Compound & Symmetry & Method & Remark & Energy of mixing from Fe2MnGeN and V2MnGeN in the I4/mcm structure [meV/atom] \\
\hline
VFe3Mn2Ge2N2 & Fmm2 & r²SCAN & doubtful: it includes the strain energy of another functional's geometry & -47.35 \\